First-principles data

formula & symmetry & theory & result \\
\hline
La$_3$CSe$_2$ & No. 15 & r2SCAN+rVV10 & width of hyperbolic range 0.00 eV; mean interband ε2 from 800 to 2500 nm 2.5 \\
La$_2$Se$_2$S & No. 72 & r2SCAN+rVV10 & electron effective mass 0.47 electron masses \\